First-principles data

Within r²SCAN, Tb2BiO2 (space group I4/mmm) is found to have an absorptive part of the interband relative permittivity at 0.5 eV of 10, an absorptive part of the interband relative permittivity at 0.75 eV of 2.1, an absorptive part of the interband relative permittivity at 1 eV of 0.83, an absorptive part of the interband relative permittivity at 1.25 eV of 0.38, an absorptive part of the interband relative permittivity at 1.5 eV of 0.21 and an absorptive part of the interband relative permittivity at 2 eV of 0.14.
Ir$_2$NbTaCa (space group I$\bar{4}$m2, tetragonal) was studied in r²SCAN, where its absorptive part of the interband relative permittivity at 0.5 eV equals 25, its absorptive part of the interband relative permittivity at 0.75 eV equals 37, its absorptive part of the interband relative permittivity at 1 eV equals 40, its absorptive part of the interband relative permittivity at 1.25 eV equals 19, its absorptive part of the interband relative permittivity at 1.5 eV equals 14 and its absorptive part of the interband relative permittivity at 2 eV equals 13.
IrCr$_2$ (space group Fd$\bar{3}$m, cubic) was studied in r²SCAN, where its absorptive part of the interband relative permittivity at 3 eV equals 21 and its absorptive part of the interband relative permittivity at 5 eV equals 13.
Within r²SCAN, Pd$_9$Mg$_2$As (space group P4/mmm, tetragonal) is found to have an absorptive part of the interband relative permittivity at 0.5 eV of 80, an absorptive part of the interband relative permittivity at 0.75 eV of 54, an absorptive part of the interband relative permittivity at 1 eV of 38, an absorptive part of the interband relative permittivity at 1.25 eV of 34, an absorptive part of the interband relative permittivity at 1.5 eV of 31 and an absorptive part of the interband relative permittivity at 2 eV of 25.
ZnTi (space group Pmma, orthorhombic) was studied in r²SCAN, where its absorptive part of the interband relative permittivity at 0.5 eV equals 43, its absorptive part of the interband relative permittivity at 0.75 eV equals 25, its absorptive part of the interband relative permittivity at 1 eV equals 22, its absorptive part of the interband relative permittivity at 1.25 eV equals 23, its absorptive part of the interband relative permittivity at 1.5 eV equals 24 and its absorptive part of the interband relative permittivity at 2 eV equals 25.
EuIr2Ge2 (space group I4/mmm) was studied in r²SCAN, where its absorptive part of the interband relative permittivity at 0.5 eV equals 25, its absorptive part of the interband relative permittivity at 0.75 eV equals 30, its absorptive part of the interband relative permittivity at 1 eV equals 24, its absorptive part of the interband relative permittivity at 1.25 eV equals 19, its absorptive part of the interband relative permittivity at 1.5 eV equals 18 and its absorptive part of the interband relative permittivity at 2 eV equals 14.
Ga$_4$Ir$_5$Mg (space group P4/mmm, tetragonal) was studied in r²SCAN, where its absorptive part of the interband relative permittivity at 0.5 eV equals 29, its absorptive part of the interband relative permittivity at 0.75 eV equals 23, its absorptive part of the interband relative permittivity at 1 eV equals 21, its absorptive part of the interband relative permittivity at 1.25 eV equals 22, its absorptive part of the interband relative permittivity at 1.5 eV equals 22 and its absorptive part of the interband relative permittivity at 2 eV equals 16.
Sr2PdGa5 (space group Cmcm) was studied in r²SCAN, where its absorptive part of the interband relative permittivity at 0.5 eV equals 72, its absorptive part of the interband relative permittivity at 0.75 eV equals 58, its absorptive part of the interband relative permittivity at 1 eV equals 41, its absorptive part of the interband relative permittivity at 1.25 eV equals 39, its absorptive part of the interband relative permittivity at 1.5 eV equals 32 and its absorptive part of the interband relative permittivity at 2 eV equals 22.
IrRhTaTi (space group I$\bar{4}$m2, tetragonal) was studied in r²SCAN, where its absorptive part of the interband relative permittivity at 3 eV equals 22 and its absorptive part of the interband relative permittivity at 5 eV equals 15.
AgMgSb (space group F$\bar{4}$3m, cubic) was studied in r2SCAN+rVV10, where its absorptive part of the interband relative permittivity at 3 eV equals 36 and its absorptive part of the interband relative permittivity at 5 eV equals 7.1.
AgAl (space group Pmmn) was studied in r²SCAN, where its absorptive part of the interband relative permittivity at 0.5 eV equals 41, its absorptive part of the interband relative permittivity at 0.75 eV equals 38, its absorptive part of the interband relative permittivity at 1 eV equals 41, its absorptive part of the interband relative permittivity at 1.25 eV equals 59, its absorptive part of the interband relative permittivity at 1.5 eV equals 41 and its absorptive part of the interband relative permittivity at 2 eV equals 27.
Within r²SCAN, ZrSc$_5$As$_6$ (space group C2/m, monoclinic) is found to have an absorptive part of the interband relative permittivity at 3 eV of 12 and an absorptive part of the interband relative permittivity at 5 eV of 9.3.